Simulation summary

RPBE at r2SCAN's lattice run on ZB GaAs, S_{As}–Vac_{Ga} complex, charge state 0, C_3v symmetry (remark: the ground state's spin is unsure; another spin is lower in r2SCAN) finished: average S–Ga bond length (3 bonds of the defect S, 64-site supercell, single k-point) = 2.384 angstrom